{"formula": "N vacancy near the pseudomorphic Al₀.₅Ga₀.₅N/GaN(0001) interface", "case": "1.0 Å into the Al0.5Ga0.5N from interface 1, the Ga face, (0001), of GaN against Al0.5Ga0.5N, total charge +2, reaction: H in the N vacancy → the vacancy + H on a nearby anion", "xc": "r2SCAN", "remark": "one path at one site in one model; the products have a lower arrangement; only H's modes are counted; not checked against measurements", "ZPE correction to the forward barrier (H) [eV]": 0.009, "ZPE(TS) − ZPE(initial state), D isotope [eV]": 0.007, "ZPE(transition state) − ZPE(final state) for hydrogen [eV]": -0.153, "ΔZPE‡_rev (D) [eV]": -0.109, "zero-point energy of the products minus that of the reactants, with hydrogen [eV]": 0.163, "ZPE(final state) − ZPE(initial state), D isotope [eV]": 0.115}
{"formula": "clean Mo(110) surface", "case": "Si atom (bonded to 2 H, and to 4 Mo of the surface) of intact adsorbed SiH2, coverage 0.89 per nm²", "xc": "r2SCAN+rVV10", "remark": "at best metastable, as a reacted form is lower", "shortest Si–H bond [Å]": 1.49, "d_max(Si–H) [Å]": 1.71, "shortest Si–Mo bond length to the surface [Å]": 2.47, "largest Si(adsorbate)–Mo(surface) bond distance [Å]": 2.93, "height relative to the topmost heavy atom of the surface before adsorption [Å]": 1.9}